Formula	Space group	Case	Method	Remark	Energy of substitution [eV]
SrLaFeSnO6	Pc	Sb_Sn center, 1 in 4	r²SCAN	not the ground state	1.0